formula & symmetry & system & method & remark & result \\
\hline
trigonal ordered Ta$_{1.5}$Nb$_{0.5}$HfC$_{3}$ & #156 & - & PBEsol & - & ρ(300 K) 21.8 μΩ cm \\
rhombohedral BeHg$_{3}$S$_{2}$Te$_{2}$ & #160 & lattice parameters set to BeCd$_{3}$S$_{2}$Te$_{2}$ values & PBEsol & without LO-TO splitting & highest-frequency Γ mode without LO–TO splitting 583 cm⁻¹ \\